HISS gives O vacancy near the amorphous Al₂O₃/amorphous InGa₃Zn₂O₈ interface (1.9 Å into the amorphous Al2O3 from interface 2, at a site bonded to 2 Al) (remark: one site in one model; a metastable level in HSE06; not converged with the cell's size; the same calculation in HSE06 missed its lab check) a transition level above valence band of amorphous InGa3Zn2O8 (+1/0) of 3.76 eV.